HSE03 gives the (100) surface plane of NiSn4 in P4/nbm, tetragonal (t_film = 12.5 Å) a density of electronic states g(E) within roughly 0.2 eV on either side of the Fermi level of 0.453 states/eV per atom.

PBEsol predicts that the (110) surface of Nb3W2Mo in P4mm (6.8 Å film) has a density of electronic states g(E) within roughly 0.2 eV on either side of the Fermi level of 1.113 states/eV per atom.